Compound & Space group & System & Functional & Remark & Result \\
\hline
chalcopyrite AgAlSe2 & I-42d & (110) surface, 8.4 Å film & HSE06@PBE & - & E$_{vac}$ − E$_{VBM}$ 6.47 eV \\
monoclinic ordered Cd$_{0.5}$Zn$_{0.5}$Se$_{0.5}$Te$_{0.5}$ & No. 8 & neutral Zn-on-Cd antisite defect ($\mathrm{Zn_{Cd}}$), +2.25% biaxial epitaxial strain on (11$\bar{2}$0) (ordered-phase indexing), 32-atom simulation cell, elemental phases as reference & PBEsol+D3(BJ) & - & E$_{f}$ 0.23 eV \\
rhombohedral Hf$_{4}$CN$_{3}$ & No. 166 & B substituting for N ($\mathrm{B_{N}}$) (site 1 of 2), 1 in every 12 substituted & GGA-PBEsol & - & D(E) averaged from about 0.4 eV below to about 0.4 eV above E$_{F}$ 0.239 states/eV per atom \\
Fe & Fm-3m & (111) surface, 11.8 Å film & GGA-PBEsol & doubtful & mean nearest-neighbour distance 2.362 Å; separation of the film's two opposite outermost atomic planes 9.695 Å; minimum interatomic distance 2.340 Å \\